First-principles data

Crystal	Symmetry	Case	Theory	E_form [eV]
MgLa₂Ni₄Ge₃	P4̄m2, tetragonal	v_Ge× (4-fold site), 30-atom simulation cell, with respect to the elemental phases	DFT (r2SCAN)	3.31